Calculated properties

According to rev-vdW-DF2, SnPtSSe3 (P3m1, #156) ([0001]–[11-20] shear strain: +0.75%) has a density of states within about 0.2 eV of the Fermi level of 0.098 states/eV per atom, an energy relative to the unstrained cell of 0.052 meV/atom and a shear stress of 0.102 GPa.

According to LDA, MoNi4 (I4/m) (-1.5% uniaxial strain along [110]) has a density of states within about 0.2 eV of the Fermi level of 1.030 states/eV per atom.